[DFT (r2SCAN)] ordered Sn0.125Ge0.125Si0.75 (P-42m, No. 111), +2.4% biaxial strain in the (001) plane, other dimensions held: total energy per atom referenced to zero strain = 14.88 meV/atom, mean in-plane normal stress in the tension-positive convention = 4.321 GPa
[hybrid DFT (HSE06)] ordered Hg0.5Mg0.5S (P3m1, No. 156): calculated smallest valence-to-conduction band gap at the same k-point = 1.795 eV